Calculated properties

GGA-PBEsol predicts that the point defect As_Se in ordered CdSe0.5Te0.5 (P3m1) (1 out of 9) has a ΔE_sub of 1.72 eV.

LDA predicts that the (0001) facet of K3 P1 (P63/mmc) (film thickness 14.6 Å) has a conduction band minimum below the vacuum level of 2.01 eV.

r2SCAN+rVV10 gives H2NiO2 (P-3m1) a CBM effective mass of 1.56 m_0.

HSE06 predicts that Ge substituting for Sn in MnSnO3 (R3c) (1 in 8) has a total spin magnetic moment of the cell of 0.000 μ_B and a highest spin magnetic moment among all atomic sites of 4.142 μ_B.